DFT results

Ti₂V₃C₄ (C2/m) was studied in isotropic Eliashberg theory in r2SCAN, where its superconducting temperature by isotropic Eliashberg theory equals 0.0 K.